Calculated properties

- gas-phase reaction CuCl → Cu + Cl: optB88-vdW//PBE0-D3(BJ) heat of reaction, ΔH, at 298 K 356.8 kJ mol⁻¹
- the gas-phase reaction ZnCl(NEtMe) → ZnCl(NHMe) + C2H4: CCSD(T)//PBE0-D3(BJ) (remark: not checked against measurements) ΔrH(298 K) 84.5 kJ mol⁻¹
- Rh(CH$_{2}$CHCH$_{2}$)(CO)$_{2}$ + HCl → RhH(CH$_{2}$CHCH$_{2}$)Cl(CO)$_{2}$ (gas phase, oxidative addition): r2SCAN-D4//ωB97X-D3(BJ) (remark: the same calculation in ωB97M-V missed its lab check on transition metals' reaction enthalpies; the path may end in a higher isomer of the product) reaction enthalpy ΔH$_{r}$ (298 K) -30.1 kJ mol⁻¹
- gas-phase reaction GaMe2(NHMe) → GaHMe2 + HN=CH2: r2SCAN-D4//PBE0-D3(BJ) (remark: not checked against measurements) ΔrH(298 K) 163.5 kJ mol⁻¹
- the gas-phase reaction N2H4 → 2 NH2: optB88-vdW//PBE0-D3(BJ) (remark: not checked against measurements) heat of reaction, ΔH, at 298 K 272.8 kJ mol⁻¹
- gas-phase reaction GeEt4 → GeHEt3 + C2H4: r2SCAN-D4//PBE0-D3(BJ) (remark: not checked against measurements) ΔrH(298 K) 119.9 kJ mol⁻¹
- gas-phase reaction SbH2(NEtMe) → SbH + HNEtMe: ωB97M(2)//PBE0-D3(BJ) (remark: not checked against measurements) ΔrH(298 K) 76.3 kJ mol⁻¹
- gas-phase reaction Al(CH3)3 + SiH(OSiH3)3 → Al(Si(OSiH3)3)(CH3)2 + CH4, second reactant: a molecular model of a hydride; surface modeled: silica: PW6B95-D3(BJ)//ωB97X-D3(BJ) (remark: not checked against measurements; the new group bends back onto the metal, which a surface may not allow) reaction enthalpy ΔH$_{r}$ (298 K) 0.9 kJ mol⁻¹